First-principles data

Crystal	Space group	System	Theory	Result
cesium bismuth telluride CsBiTe2	R-3m	(10-14) slab	r²SCAN+rVV10	specific surface energy 0.3 J m-2
nickel germanide NiGe64	R-3m	-	r²SCAN	ρ 5.32 g/cc; formation energy ΔEcp relative to the most competing phases 29 meV atom⁻¹; E_coh 3.87 eV atom⁻¹
La3ScO6	R-3	-	HSE	theoretical minimum vertical gap between the valence and conduction bands 5.64 eV; bandgap calculated with spin–orbit coupling (SOC) 5.63 eV
Sc6Pt5Ag intermetallic	Immm	-	r²SCAN	V/N 18 Å^3/atom